Computed values

Formula & Space group & System & Method & Remark & Result \\
\hline
single gas-phase pair of neutral Cs and Os atoms & - & lowest electronic state found, head-on collision, by centre-of-mass energy & scalar-relativistic ωB97M-V & not checked against measurements & distance of closest approach (at 300 eV) 1.022 Å; distance of closest approach (at 1000 eV) 0.766 Å; distance of closest approach (at 3000 eV) 0.564 Å \\
a shorted capacitor of tetragonal (P4mm) KNbO3 (001) between Ir(001) electrodes & - & 17 cation planes thick, ending in KO, fcc Ir strained to fit the film, abrupt single-domain model, planes counted from the interface that the polarization points away from & r²SCAN+rVV10 & not checked against measurements & density of states at the Fermi level in cation plane 13 4.6e-05 per eV per cation; density of states at the Fermi level in cation plane 14 0.0087 per eV per cation; density of states at the Fermi level in cation plane 15 0.00053 per eV per cation; density of states at the Fermi level in cation plane 16 0.10 per eV per cation; density of states at the Fermi level in cation plane 17 0.050 per eV per cation \\
Pca2_1 HfO$_2$ (101) slab in vacuum (8 cation layers) & - & polar axis c, with 1 × (O replaced by NH) on each face per 36 Å² cell & LDA on r²SCAN+rVV10 geometries & not checked against measurements; includes the effect of the field from its faces' net charge; it may have no barrier to the lower form; only metastable & excess energy per surface area (mean of both faces, relative to the crystal and free NH3 and H2O at 0 K) 2.555 J/m²; energy relative to the bulk monoclinic (P21/c) phase and free NH3 and H2O at 0 K 774.0 meV per cation; energy change from the bare film (per O replaced by NH, taking up NH3 and giving off H2O, negative if favorable) 0.792 eV \\
zirconium oxide & P4$_2$/nmc, tetragonal & Bi at the Zr position & r²SCAN with HSE06 band edges & such peaks were too low in GaN; this method missed its lab check on levels & emission peak if radiative (electron capture at charge +1) 2.44 eV \\
gaseous AlCl(NEt2)⁻ & - & singlet, anion of: chloro(diethylamido)aluminium & ωB97X-D3(BJ) & - & zero-point energy 3.808 eV \\
a Ga dangling bond (backed by three N) near the interface of Si3N4 on the polar faces of Al0.25Ga0.75N & - & 0.6 Å into the Al0.25Ga0.75N from interface 1, the metal face, (0001), of Al0.25Ga0.75N against Si3N4, total charge 0, reaction: among the atoms of Ga• + HF, a step that breaks Al-H and N-H and forms H-H & RPBE & one path at one site in one model; a carrier stays in the bands, so the reacting atoms have another charge; not checked against measurements & reaction energy (final less initial state) 0.80 eV \\
R3m InGaZnO$_4$ with 25% of the In atoms replaced by Sc (3.1×10²¹ cm⁻³) & - & crystal with Ga and Zn in separate layers, periodic array of neutral dopants, at the undoped r2SCAN lattice, no spin-orbit coupling & DFT-r2SCAN & not checked against measurements & shift of the valence band edge on doping (aligned at the host's cores) 0.002 eV; spectral weight kept by the valence band edge 99 %; share of the valence band edge on Sc 0.1 %; shift of the conduction band edge on doping (aligned at the host's cores) 0.289 eV; spectral weight kept by the conduction band edge 95 %; share of the conduction band edge on Sc 1.8 % \\
iridium & Fm$\bar{3}$m, cubic & substitutional W on the Ir site at the 1/2⟨110⟩ edge dislocation, Burgers vector 1/2⟨110⟩, line along ⟨112⟩, glide plane (111), one defect per 9.4 Å of line & r²SCAN on PBEsol geometries & this method missed its lab check in other metals & binding energy to the dislocation (positive if they attract) 0.46 eV \\
rutile TiO$_2$ supercell (8 formula units) with 2 In and 2 Sb substituting for Ti atoms & - & lowest arrangement found, stress-free, space group Cm, the ideal rutile cell's axes a ≤ b & DFT-PBEsol & the same calculation in PBEsol on the r2SCAN+rVV10 structure missed its lab check & optical permittivity along a 5.41; optical permittivity along b 5.41; optical permittivity along c 6.31 \\
reaction NF$_2$Cl(g) + e⁻ → NF$_2$⁺(g) + Cl(g) + 2e⁻ & - & - & PBE0-D3(BJ)//ωB97X-D3(BJ) & not checked against measurements & thermochemical threshold energy at 0 K 13.12 eV \\
N in place of one Si atom in the top plane of the Si-terminated PtSi(011) surface & - & axes b < a < c, N relaxes off the site & rev-vdW-DF2 & - & height of N above the clean surface's top atoms 0.49 Å; displacement of N from the lattice site 2.17 Å; distance from N to the nearest Si 1.70 Å; distance from N to the nearest Pt 2.12 Å; Bader charge of N -1.26 e; largest displacement of a host atom 0.29 Å \\
SiCl4 adsorbed on bare amorphous Al2O3 & - & coverage 0.90 per nm², reacted: split into SiCl2 (on O) and 2 × Cl (on Al), 2 Si-Cl bonds opened & HSE06-D3//r²SCAN+rVV10 & not checked against measurements; one small patch, and a learned potential made the glass; other products may be lower & reactive adsorption energy from the gas (negative if exothermic) -3.19 eV \\
cleavage of the Si–O bond by aqueous OH⁻ in the Si(OH)$_2$F-OSi(OH)$_3$ cluster model of SiO$_2$ & - & 3 further explicit waters, etchant at 1 mol/L, associative path & ωB97M-V/C-PCM//B3LYP-D4 & this method missed its lab check; the change with temperature is unreliable & log10 of the Eyring rate per bond in s⁻¹ (80 °C, 1 mol/L of etchant) 6.2 \\
Ag(110) substrate with a pseudomorphic Al coating & - & 2 monolayers & r²SCAN+rVV10 & - & work function 4.32 eV; shortest distance from the first layer to substrate Ag 2.84 Å; Bader charge per atom of the first layer 0.48 e; magnitude of the top layer's Hirshfeld spin moment per atom 0.00 μB \\
layered hexagonal (held flat) GaN with Gd on 8.33% of the cation sites & - & clamped to the wurtzite phase's (0001) plane at +1% biaxial strain, one quasi-random Ga44Gd4N48 cell & r²SCAN+rVV10 & - & effective coordination number of Ga 3.1; mean bond length of Ga 1.876 Å; effective coordination number of Gd 4.3; mean bond length of Gd 2.215 Å; effective coordination number of N 3.0; mean bond length of N 1.879 Å \\
C$_7$H$_6$N$_2$ (solvent: water) & - & singlet, protonated at ring N; ligand, in any protonation state: benzimidazole & B3LYP-D4/C-PCM with no outer waters & - & highest harmonic wavenumber 3606 cm-1 \\
Co at the Σ7 (21-30)[0001] symmetric tilt grain boundary in hcp Ru & - & one solute atom per 0.61 nm² & DFT-PBEsol & only its sign in r2SCAN was checked against measurements; the host has moments that may be an artifact & Rice-Wang change in the work of separation per solute atom (negative if embrittling) (solute at its most stable site on either fracture surface) -0.19 eV \\
amorphous InGaZnO_x (In/Ga/Zn molar ratio 1/2/1) & - & O atom (bonded to 2 In and 2 Ga at 1.98 to 2.26 Å), defect-free, quenched sample 1 & r²SCAN with semicore states & such values missed their lab check; a learned potential made the glass & quadrupole coupling C_Q of ¹⁷O -2.50 MHz \\
amorphous Ga-Zn oxide (Ga:Zn = 2:1) & - & metal with a share of the trapped electrons at an O vacancy holding one H (charge -1; with two electrons trapped on metals) & LAK ΔSCF on r²SCAN geometries & not checked against measurements; a learned potential made the glass; without the cell's charged background, about 0.2 eV higher per unit of positive charge; some sites include a lasting rearrangement of the glass; most sites are probably less stable than at charge +1 & core-level Ga 2p binding-energy shift (relative to its element's mean in the defect-free film, mean over 11 sites where that is Ga) -0.48 eV; core-level Ga 2p binding-energy shift (relative to its element's mean in the defect-free film, lowest of 11 sites where that is Ga) -0.82 eV; core-level Ga 2p binding-energy shift (relative to its element's mean in the defect-free film, highest of 11 sites where that is Ga) -0.18 eV \\
pristine TiN(100) & - & bis(ethylbenzene)molybdenum adsorbed, 1.16 nm² cell & transition-state theory on r²SCAN+rVV10 & not checked against measurements; a structure isn't fully relaxed & Arrhenius activation energy of molecular desorption (250 °C) 1.18 eV; log10 of the prefactor of molecular desorption in s⁻¹ (250 °C) 18.0; log10 of the rate constant of molecular desorption in s⁻¹ (150 °C) 3.9; log10 of the rate constant of molecular desorption in s⁻¹ (250 °C) 6.6; log10 of the rate constant of molecular desorption in s⁻¹ (350 °C) 8.4; log10 of the rate constant of molecular desorption in s⁻¹ (450 °C) 9.7 \\
Cu & Fm-3m & interstitial B, 108-site supercell & DFT-r2SCAN & the lone B has another site of nearly the same energy & Bader charge of B -0.25 e; shortest B-Cu distance 1.94 Å; coordination number of B 6; relaxation volume 10.2 Å³; isotropic value of the elastic dipole tensor 10.4 eV \\
the gas-phase dissociation RuHCl2⁻ → RuHCl + Cl⁻ & - & - & ωB97M-V//ωB97X-D3(BJ) & not checked against measurements; a ground state's spin is unsure & dissociation energy at 0 K 2.92 eV \\
Ge (Fd-3m) doped with 0.463 at.% substitutional In (2.0×10²⁰ cm⁻³) & - & periodic array of neutral dopants, at the undoped r2SCAN lattice, no spin-orbit coupling, conduction band edge taken at L & DFT-r2SCAN & not checked against measurements & Fermi level below the valence band edge (undoped host with as many holes in jellium) 0.153 eV \\
aqueous cleavage of the Ti-N bond of Ti(OOH)(OH)2-NHTi(OH)3 (a cluster model of titanium nitride in peroxide) by OH⁻ & - & 3 further explicit waters, etchant at 1 mol/L, hydrolysis & r²SCAN-D4/SMD//B3LYP-D4 & this method missed its lab check; the metal has fewer neighbors than in many solids, so may react far more easily than its film; the metal may hold too few waters; ωB97M-V's barriers on metals are below measured ones; forms with a further bridge, which can be much lower, were left out & Gibbs energy barrier at 25 °C (largest rise from the reactants or any minimum reached first) 2.5 kJ/mol; log10 of the Eyring rate per bond in s⁻¹ (25 °C, 1 mol/L of etchant) 12.3 \\